Computed values

r²SCAN+U run on FrFe2Cl7 (R-3m) (remark: the magnetic order is undecided) finished: net spin moment = 0.00 μ_B/atom
r2SCAN run on Nb6NiCu (Pm-3) (remark: the magnetic order is undecided) finished: net spin moment = 0.09 μ_B/atom
r2SCAN run on Ca3Zn2O5 (P3m1) finished: net spin moment = 0.01 μ_B/atom
r2SCAN run on NaBC2O6 (C2) finished: net spin moment = 0.00 μ_B/atom